| compound | case | theory | remark | energy change on adsorption of the intact molecule (negative if bound) [eV] |
|---|---|---|---|---|
| methylated amorphous SiO2 with 2.8 × 10¹⁴ Si-CH3/cm² and 1.4 × 10¹⁴ OH/cm² (SiOCH model) | bis(ethylcyclopentadienyl)ruthenium adsorbed on a full inhibitor layer of hexamethyldisilazane (bound by SiMe3(NHSiMe3) + H* → SiC3H9* + SiC3H11N; 0.7 per nm²), 1.45 nm² cell | HSE06-D3(BJ)//r²SCAN+rVV10 | not checked against measurements; one patch of a glass that a learned potential made; the slab may have a lower form | -0.84 |